DFT results

Calculations on MgAl2GeN4 [I-42m] with DFT (r2SCAN) yield a lattice thermal conductivity along a at 300 K by the Boltzmann equation in r2SCAN of 93.58 W/(m K), a lattice thermal conductivity along b at 300 K by the Boltzmann equation in r2SCAN of 93.58 W/(m K), a lattice thermal conductivity along c at 300 K by the Boltzmann equation in r2SCAN of 89.98 W/(m K), a free path beyond which half of the heat is carried at 300 K by the Boltzmann equation in r2SCAN of 192.2 nm, a mean lattice thermal conductivity with one isotope of each element at 300 K by the Boltzmann equation in r2SCAN of 104.70 W/(m K) and a share of the heat-carrying phonons' scattering that is by four-phonon collisions at 300 K by the Boltzmann equation in r2SCAN of 1.0 %.
With DFT (r2SCAN), we obtain for ferroelectric LiTaO3 [R3c] a lattice thermal conductivity along a at 300 K by the Boltzmann equation in r2SCAN of 5.92 W/(m K), a lattice thermal conductivity along b at 300 K by the Boltzmann equation in r2SCAN of 5.92 W/(m K), a lattice thermal conductivity along c at 300 K by the Boltzmann equation in r2SCAN of 8.28 W/(m K), a free path beyond which half of the heat is carried at 300 K by the Boltzmann equation in r2SCAN of 20.2 nm, a mean lattice thermal conductivity with one isotope of each element at 300 K by the Boltzmann equation in r2SCAN of 6.72 W/(m K) and a share of the heat-carrying phonons' scattering that is by four-phonon collisions at 300 K by the Boltzmann equation in r2SCAN of 7.1 %. As measured, LiTaO3 (R3c) has a thermal conductivity of 4.2 W/(m K) (single crystal) and a thermal conductivity of 4.4 W/(m K) (trigonal).
With DFT (r2SCAN), we obtain for Ba2Y2Zn8O13 [P1] a lattice thermal conductivity along a at 300 K by the Boltzmann equation in r2SCAN of 1.82 W/(m K), a lattice thermal conductivity along b at 300 K by the Boltzmann equation in r2SCAN of 1.70 W/(m K), a lattice thermal conductivity along c at 300 K by the Boltzmann equation in r2SCAN of 1.41 W/(m K), a free path beyond which half of the heat is carried at 300 K by the Boltzmann equation in r2SCAN of 30.6 nm, a mean lattice thermal conductivity with one isotope of each element at 300 K by the Boltzmann equation in r2SCAN of 1.64 W/(m K) and a share of the heat-carrying phonons' scattering that is by four-phonon collisions at 300 K by the Boltzmann equation in r2SCAN of 10.6 %.
Calculations on MgSiAsP [I212121] with DFT (r2SCAN) yield a lattice thermal conductivity along a at 300 K by the Boltzmann equation in r2SCAN of 17.45 W/(m K), a lattice thermal conductivity along b at 300 K by the Boltzmann equation in r2SCAN of 19.06 W/(m K), a lattice thermal conductivity along c at 300 K by the Boltzmann equation in r2SCAN of 16.44 W/(m K), a free path beyond which half of the heat is carried at 300 K by the Boltzmann equation in r2SCAN of 199.8 nm, a mean lattice thermal conductivity with one isotope of each element at 300 K by the Boltzmann equation in r2SCAN of 17.91 W/(m K) and a share of the heat-carrying phonons' scattering that is by four-phonon collisions in r2SCAN at 300 K of 7.1 %.
With DFT (r2SCAN), we obtain for Ca3MgTe4 [Cmmm] a lattice thermal conductivity along a at 300 K by the Boltzmann equation in r2SCAN of 3.73 W/(m K), a lattice thermal conductivity along b at 300 K by the Boltzmann equation in r2SCAN of 3.50 W/(m K), a lattice thermal conductivity along c at 300 K by the Boltzmann equation in r2SCAN of 3.96 W/(m K), a free path beyond which half of the heat is carried at 300 K by the Boltzmann equation in r2SCAN of 46.0 nm, a mean lattice thermal conductivity with one isotope of each element at 300 K by the Boltzmann equation in r2SCAN of 3.78 W/(m K) and a share of the heat-carrying phonons' scattering that is by four-phonon collisions at 300 K by the Boltzmann equation in r2SCAN of 17.8 %.
With DFT (r2SCAN), we obtain for SrAlGeF [P4/nmm] (remark: without scattering by electrons; metallic, and in good metals electrons carry most of the heat; the lattice part leaves out scattering by electrons, so may be too high) a lattice thermal conductivity along a at 300 K by the Boltzmann equation in r2SCAN of 8.09 W/(m K), a lattice thermal conductivity along b at 300 K by the Boltzmann equation in r2SCAN of 8.09 W/(m K), a lattice thermal conductivity along c at 300 K by the Boltzmann equation in r2SCAN of 3.39 W/(m K), a mean lattice thermal conductivity with one isotope of each element at 300 K by the Boltzmann equation in r2SCAN of 6.62 W/(m K) and a lattice thermal conductivity in its best direction at 300 K by the Boltzmann equation in r2SCAN of 8.09 W/(m K).
With DFT (r2SCAN), we obtain for vacancy-ordered double perovskite Rb2PtCl6 [Fm-3m] a lattice thermal conductivity along a at 300 K by the Boltzmann equation in r2SCAN of 0.56 W/(m K), a lattice thermal conductivity along b at 300 K by the Boltzmann equation in r2SCAN of 0.56 W/(m K), a lattice thermal conductivity along c at 300 K by the Boltzmann equation in r2SCAN of 0.56 W/(m K), a free path beyond which half of the heat is carried at 300 K by the Boltzmann equation in r2SCAN of 7.5 nm, a mean lattice thermal conductivity with one isotope of each element at 300 K by the Boltzmann equation in r2SCAN of 0.57 W/(m K) and a share of the heat-carrying phonons' scattering that is by four-phonon collisions at 300 K by the Boltzmann equation in r2SCAN of 37.7 %.
With r²SCAN+rVV10, we obtain for InGa2Te3 [C2/m] a lattice thermal conductivity along a at 300 K by the Boltzmann equation in r2SCAN of 1.59 W/(m K), a lattice thermal conductivity along b at 300 K by the Boltzmann equation in r2SCAN of 7.62 W/(m K), a lattice thermal conductivity along c at 300 K by the Boltzmann equation in r2SCAN of 1.96 W/(m K), a free path beyond which half of the heat is carried at 300 K by the Boltzmann equation in r2SCAN of 48.9 nm, a mean lattice thermal conductivity with one isotope of each element at 300 K by the Boltzmann equation in r2SCAN of 4.00 W/(m K) and a share of the heat-carrying phonons' scattering that is by four-phonon collisions at 300 K by the Boltzmann equation in r2SCAN of 10.0 %.